Computed values

When Rh4Co5 (I4/mmm, #139) is calculated with PBEsol, the calculated electronic band gap is 0.00 eV.